{"compound": "W(110) (clean surface)", "system": "MoF6 adsorbed, 10 Pa gas pressure, 1.13 nm² cell", "method": "transition-state theory on r²SCAN+rVV10", "log10 θeq of the intact molecule at 250 °C, neglecting reactions": 0.0}
{"compound": "amorphous SiO2 with 4.1 OH per nm²", "system": "Mo(CO)6 adsorbed on a full inhibitor layer of trimethoxy(phenyl)silane (bound by SiPh(OMe)3 + H* → SiC8H11O2* + CH4O; 2.1 per nm²), less one molecule per cell,, 1.45 nm² cell, gas at 10 Pa", "method": "transition-state theory on HSE06-D3(BJ)//r²SCAN+rVV10", "remark": "not checked against measurements; one patch of a glass that a learned potential made; the reference layer relaxed to a lower form; the slab has a lower form; with estimated vibrations", "log10 θeq of the intact molecule at 250 °C, neglecting reactions": -4.8}
{"compound": "Ru(0001) (clean surface)", "system": "(cyclopentadienyl)tris(dimethylamido)hafnium adsorbed on a full inhibitor layer of diethyl sulfide (bound by Et2S → C2H5S* + C2H5*; 2.5 per nm²), 10 Pa gas pressure, 1.57 nm² cell", "method": "transition-state theory on rev-vdW-DF2//r²SCAN+rVV10", "remark": "not checked against measurements; with estimated vibrations", "log10 θeq of the intact molecule at 250 °C, neglecting reactions": -8.7}
{"compound": "a-Si₃N₄ surface bearing 4.3 NH₂ groups and 4.3 NH groups per nm²", "system": "RuO4 adsorbed on a full inhibitor layer of octylphosphonic acid (bound by OctPO3H2 + NH2* → PC8H18O3* + NH3; 4.3 per nm²), 10 Pa gas pressure, 1.16 nm² cell", "method": "transition-state theory on r²SCAN+rVV10", "remark": "not checked against measurements; one patch of a glass that a learned potential made; the slab has a lower form; with estimated vibrations", "log10 θeq of the intact molecule at 250 °C, neglecting reactions": -7.7}